Calculated properties

Within HSE06 + spin-orbit coupling, the In0.125Al0.5Ga0.375As/In0.4375Al0.5625As0.0625P0.9375 heterojunction grown on GaAs0.9375P0.0625(001) is found to have a conduction band offset (In0.4375Al0.5625As0.0625P0.9375 relative to In0.125Al0.5Ga0.375As) of -0.227 eV, a valence band offset (In0.125Al0.5Ga0.375As relative to In0.4375Al0.5625As0.0625P0.9375) of 0.530 eV, a computed band gap of In0.125Al0.5Ga0.375As of 1.847 eV and a computed band gap of In0.4375Al0.5625As0.0625P0.9375 of 2.151 eV.
tetragonal PtS(101) covered by cubic PbTe(100) was studied in r2SCAN+rVV10, where its work of separation (WoS) equals 0.83 J m⁻², its shortest nearest-neighbour distance across the interface equals 2.68 angstrom and its interface dipole Δ equals -0.95 eV.
Within DFT (r2SCAN), the crystalline Nb3Ta/a-Al2O3 interface, interfacial oxygen 4.5 nm⁻² (remark: a learned potential made the glass; this method failed its lab check) is found to have a gate electrode EWF of 4.017 eV.
Within r2SCAN+rVV10 with HSE06 band edges, Pm-3m CsHgF3(100) on Ia-3 In2O3(100) is found to have a valence band offset (CsHgF3 relative to In2O3) of 0.29 eV and a conduction band offset (CsHgF3 relative to In2O3) of 0.02 eV.
Within r2SCAN+rVV10 with HSE06 band edges, cubic MgAl2O4(110) deposited on orthorhombic NdRhO3(001) (remark: 4f levels left out) is found to have a valence band offset (MgAl2O4 relative to NdRhO3) of -2.30 eV and a conduction band offset (MgAl2O4 relative to NdRhO3) of 2.71 eV.
Within r2SCAN with hybrid band edges, a film of a-AlO1.29N0.14 on 1L MoSe2 (remark: a learned potential made the glass; this method failed its lab check) is found to have a conduction band offset (CBO, AlO1.29N0.14 minus MoSe2) of 1.577 eV and a valence band offset (VBO, barrier for holes from MoSe2 into AlO1.29N0.14) of 3.103 eV.
Within DFT (r2SCAN), NbTi on amorphous HfO2 (remark: a learned potential made the glass; this method failed a lab check: effective work function on HfO₂) is found to have a gate electrode EWF of 3.644 eV.
the interface between PtGa2 and CdSe(000-1) was studied in DFT (r2SCAN), where its interfacial energy equals 0.38 J m⁻².